Computed values

compound & symmetry & method & remark & net magnetic moment μ [μB/atom] \\
\hline
Pd$_{3}$Sr & Pm$\bar{3}$m & r2SCAN & - & 0.00 \\
monoclinic GaInO$_{3}$ & C2/m & r2SCAN+rVV10 & - & 0.00 \\
CuDyOTe & P4/nmm & r2SCAN & 4f moments left out & 0.00 \\
ullmannite-type PdSbTe & - & r2SCAN+rVV10 & - & 0.00 \\
TlLiSe$_{2}$ & I$\bar{4}$m2 & r2SCAN+rVV10 & - & 0.00 \\
RaPaO2N & P4/mbm & r2SCAN & - & 0.00 \\
TiBeCs$_{2}$O$_{4}$ & Imm2 & r2SCAN & - & 0.00 \\
YGe2 & Cmmm & r2SCAN & - & 0.00 \\
MnAgAs & P4/nmm & r2SCAN & - & 0.00 \\
BaGeTe2 & R-3m & r2SCAN & - & 0.00 \\
Cs$_{4}$Br$_{3}$F$_{2}$ & P$\bar{1}$ & rev-vdW-DF2 & - & 0.00 \\
CdCsP & Cmcm & HSE06 & - & 0.00 \\
NiYP & P$\bar{6}$m2 & r2SCAN & - & 0.00 \\
NaKTe & Pnma & r2SCAN & - & 0.00 \\
NaScGeO4 & Pnma & r2SCAN & - & 0.00 \\
HgBr2 & Cmc21 & r2SCAN+D4 & - & 0.00 \\
AlZn$_{3}$ & Pm$\bar{3}$m & r2SCAN & - & 0.00 \\
TiGePo & I4/mmm & r2SCAN+rVV10 & - & 0.00 \\
CuGaAlSbTe2 & Imm2 & r2SCAN & - & 0.00 \\
AlAgLa & I4$_{1}$md & PBE & - & 0.00 \\
Zn$_{2}$Rh$_{2}$Sr & I4/mmm & r2SCAN & - & 0.00 \\
Zn$_{3}$AgSr$_{2}$ & Imm2 & r2SCAN & - & 0.00 \\
Ba2ReO5(CN) & P4mm & r2SCAN+rVV10 & - & 0.00 \\
AlHS$_{2}$ & P2$_{1}$ & r2SCAN & - & 0.00 \\